Calculated properties

Compound; Space group; Case; experimental value; Method; Calculated minimum direct band gap [eV]
corundum-type Ga2O3 (0001) surface; -; film thickness 9.0 Å; bulk Ga2O3 (corundum, R-3c): smallest direct gap = 5.32 eV; HSE06@PBE; 4.635
SnSi5; Imm2; (010) surface, 11.9 Å film, hydrogen-capped; -; HSE06@PBE; 1.234